DFT results

Within r2SCAN+rVV10//rev-vdW-DF2, CHOH* dissociation to HCO* + H* at the (100) surface of iridium (remark: the same calculation in rev-vdW-DF2 missed its lab check) is found to have an activation energy (E_a) relative to the adsorbed reactant state of 0.54 eV.